Computed values

| Crystal | Symmetry | System | Theory | Remark | Result |
|---|---|---|---|---|---|
| Zr$_2$Ta$_3$Ge$_4$ | P2$_1$/c, #14 | Sc incorporated on the Ta sublattice (14-fold site), 1 of 12 replaced | r2SCAN+SOC | - | electronic density of states near the Fermi level (within about 0.4 eV) 0.295 states/eV per atom |
| In5Ge | - | (010) film, about 8 Å thick, with Ga for the outermost In | HSE06 hybrid DFT | doubtful | electronic density of states near the Fermi level (within about 0.2 eV) 0.361 states/eV per atom |
| ordered ZrCuSiAs$_{0.5}$P$_{0.5}$ | P4mm, #99 | Fe incorporated on the Cu sublattice, 1 of 8 replaced | DFT (PBEsol) | - | electronic density of states near the Fermi level (within about 0.4 eV) 0.278 states/eV per atom; spin polarization near E$_F$ -27.18 %; net magnetic moment of the simulation cell (spin only) 1.687 μB; largest atomic spin magnetic moment 1.630 μB |
| (110) Mg$_2$Cr$_2$O$_7$ surface | C2/m, #12 | d$_{slab}$ = 4.9 Å | r2SCAN+rVV10 | - | work function φ 5.36 eV |